B2GP-PLYP-D3(BJ)//ωB97X-D3(BJ) gives electron-impact ion-pair formation from gas-phase ZrOF₂ giving ZrOF⁺ and F⁻ (remark: not checked against measurements) a 0 K thermochemical limit for the reaction of 10.27 eV.
CCSD(T)//ωB97X-D3(BJ) gives the gas-phase dissociative electron attachment e⁻ + InH2Ph → InH2⁻ + Ph (remark: not checked against measurements) a 0 K thermochemical limit for the reaction of 1.85 eV.
B2GP-PLYP-D3(BJ)//ωB97X-D3(BJ) gives the gas-phase dissociative electron attachment e⁻ + IrCp2 → IrCp⁻ + Cp (remark: not checked against measurements) a 0 K thermochemical limit for the reaction of 3.75 eV.
PBE0-D3(BJ)//ωB97X-D3(BJ) gives dissociative electron ionisation of an isolated CdH molecule (products: Cd, H⁺, 2 e⁻) (remark: not checked against measurements) a 0 K thermochemical limit for the reaction of 14.40 eV.
r2SCAN-D4//ωB97X-D3(BJ) gives the gas-phase ion-pair formation e⁻ + ZnEt(OiPr) → ZnEt⁻ + OiPr⁺ (rearranged) + e⁻ (remark: not checked against measurements) a 0 K thermochemical limit for the reaction of 8.59 eV.
B2GP-PLYP-D3(BJ)//ωB97X-D3(BJ) gives the gas-phase electron-impact dissociative ionization CuCl(OH₂) + e⁻ → H₂O⁺ + CuCl + 2e⁻ (remark: not checked against measurements) a 0 K thermochemical limit for the reaction of 13.71 eV.
r2SCAN-D4//ωB97X-D3(BJ) predicts that the gas-phase dissociative electron attachment e⁻ + RuCl(OH) → RuCl + OH⁻ (remark: not checked against measurements) has a 0 K thermochemical limit for the reaction of 2.35 eV.
B2GP-PLYP-D3(BJ)//ωB97X-D3(BJ) gives the formation of the (CH₃)₂CN⁺/H⁻ ion pair (cation rearranged) in electron collisions with free NiPr molecules (parent molecule: isopropylnitrene) (remark: not checked against measurements) a 0 K thermochemical limit for the reaction of 6.72 eV.
r2SCAN-D4//ωB97X-D3(BJ) predicts that the gas-phase DEA pathway from Sn(SiH₃)₃ to the fragment anion SiH₃⁻ and its neutral counterpart Sn(SiH₃)₂ (remark: not checked against measurements) has a 0 K thermochemical limit for the reaction of 0.71 eV.
ωB97M-V//ωB97X-D3(BJ) gives the gas-phase dissociative ionization e⁻ + AlMe(iPr) → Al(iPr) + CH3⁺ + 2 e⁻ (remark: not checked against measurements) a 0 K thermochemical limit for the reaction of 11.54 eV.
r2SCAN-D4//ωB97X-D3(BJ) predicts that the gas-phase reaction e + BH → B⁺ + H + 2e (remark: not checked against measurements) has a 0 K thermochemical limit for the reaction of 12.05 eV.
B2GP-PLYP-D3(BJ)//ωB97X-D3(BJ) gives the gas-phase dissociative electron attachment e⁻ + Ni(OMe) → Ni + OCH3⁻ (remark: not checked against measurements; the double hybrid and the other functionals disagree; spin-contaminated; an electronic state is unsure) a 0 K thermochemical limit for the reaction of 0.47 eV.